First-principles data

| compound | space group | functional | result | expt. |
|---|---|---|---|---|
| RbLiSi2O5 | P2_1/c, No. 14 | r²SCAN | formation enthalpy -2.79 eV per atom | - |
| PbSe | R-3c, No. 167 | r²SCAN+rVV10 | formation enthalpy -0.56 eV per atom | PbSe (Fm-3m): formation enthalpy = -102.9 kJ/mol (298 K) |
| Hf5C4S | P6_3/mmc, No. 194 | GGA-PBE | volume 13.6 A^3/atom | - |
| Tl3PS4 | Cmcm, No. 63 | r²SCAN | formation enthalpy -0.50 eV per atom | - |